Calculated properties

| Crystal | Space group | Case | Theory | Remark | Result |
|---|---|---|---|---|---|
| Cu2SiTe2Se | Cmc2_1, orthorhombic | conduction-band electrons | HSE06 with spin–orbit coupling | - | Seebeck coefficient (1e+18 cm⁻³ doping, 600 K) -605 μV K⁻¹; Seebeck coefficient (1e+19 cm⁻³ doping, 600 K) -408 μV K⁻¹; Seebeck coefficient (1e+20 cm⁻³ doping, 600 K) -220 μV K⁻¹; Seebeck coefficient (1e+21 cm⁻³ doping, 600 K) -74 μV K⁻¹ |
| lead zirconate | Pba2, orthorhombic | - | r2SCAN | - | centre of the most intense infrared absorption band 237 1/cm; maximum IR mode intensity 1001 km/mol; infrared intensity sum 6921 km/mol; frequency of the highest polar LO mode 777 1/cm |
| K2CdCr2O8·2H2O | P-1 | - | r2SCAN | - | average volume per atom 13 Å³/atom |
| BaMgO2 | P3_121, trigonal | temperature: 300 K | r2SCAN | - | lattice contribution to the thermal conductivity along a within one grain of size 100 nm 2.6 W/m-K; intragrain lattice thermal conductivity along b for a grain size of 100 nm 2.6 W/m-K; intragrain lattice thermal conductivity along c for a grain size of 100 nm 2.8 W/m-K |
| CrHfNbO6 | P4_2nm, tetragonal | - | r²SCAN+U | - | mean onsite force constant of the chromium atoms 321 N/m; mean onsite force constant of the hafnium atoms 335 N/m; mean onsite force constant of the niobium atoms 416 N/m; mean onsite force constant of the oxygen atoms 220 N/m |
| CaAg2V4O12 | P4/nbm, tetragonal | - | r2SCAN | - | static k value 9 |
| Bi2ZnO4 | C2/m | electrons | r²SCAN with spin–orbit coupling | - | maximum PF/τ at 300 K 5.0 ×10¹⁰ W/(m K² s); maximum PF/τ at 600 K 14 ×10¹⁰ W/(m K² s); maximum PF/τ at 900 K 27 ×10¹⁰ W/(m K² s) |
| potassium lutetium sulfide | R-3m, rhombohedral | temperature: 300 K | r2SCAN | - | 50% thermal conductivity accumulation frequency at 100 nm grain size 73 1/cm; 90% thermal conductivity accumulation frequency at 100 nm grain size 137 1/cm |
| sodium hexafluoronickelate(III) | P2_1/c, monoclinic | - | r²SCAN+U | - | mean phonon frequency ⟨ω⟩ for Na atoms 193 1/cm; mean phonon frequency ⟨ω⟩ for Ni atoms 294 1/cm; mean phonon frequency ⟨ω⟩ for F atoms 277 1/cm |
| Li3LaAs2 | P-3m1, trigonal | - | HSE06 | - | ε_∞ 10.6; index of refraction (n) 3.25; linear birefringence 0.007; optical reflectivity at photon energies below E_g 0.281; electronic polarizability 21.0 Å³ per formula unit |
| ordered Ba0.25Sr0.75O | Pm-3m, cubic | - | r2SCAN | - | frequency of the highest polar LO mode 461 1/cm |
| Ba2HfTiO6 | P4mm, tetragonal | - | r2SCAN | signs depend on the cell's orientation | piezoelectric constant e15 0.81 C/m²; piezoelectric constant e31 0.16 C/m²; piezoelectric constant e33 1.98 C/m² |
| HoB2C2 | P4/mbm, tetragonal | - | r²SCAN with spin–orbit coupling | The undoped crystal's own electrons and holes change the coefficient by 10 μV/K or more up to 10²¹ per cm³ at 300 K, up to 10²¹ at 600 K and up to 10²¹ at 900 K, and the second set's often at heavier doping and lower temperature too. Those values, of which some even have their sign reversed, hang on the overlap, and on giving electrons and holes the same relaxation time. r2SCAN can close a real gap. In the DFT code and without spin-orbit coupling, HSE06 gives these bands no gap | n_i(300 K) 3.5e+21 cm^-3; n_i(600 K) 3.5e+21 cm^-3; n_i(900 K) 3.6e+21 cm^-3 |
| η-carbide-type Ti4Ni2O | - | O 1s core-level photoemission, reference: IrO2, in space group 136 | r2SCAN | - | core-level binding energy referenced to the Fermi level 531.99 eV; XPS binding energy shift 1.99 eV; initial-state core-level shift 1.39 eV; BE shift due to core-hole screening 0.60 eV |
| SrSn2F6 | C2/c, monoclinic | conduction-band electrons | r²SCAN with spin–orbit coupling | - | Seebeck coefficient (1e+18 cm⁻³ doping, 300 K) -617 μV K⁻¹; Seebeck coefficient (1e+19 cm⁻³ doping, 300 K) -420 μV K⁻¹; Seebeck coefficient (1e+20 cm⁻³ doping, 300 K) -229 μV K⁻¹; Seebeck coefficient (1e+21 cm⁻³ doping, 300 K) -74 μV K⁻¹ |
| RbAuTe | Pmma, orthorhombic | - | HSE06 with spin–orbit coupling | - | 900 K conductivity-to-relaxation-time ratio (undoped) 0.0013 ×10¹⁸ per Ω m s |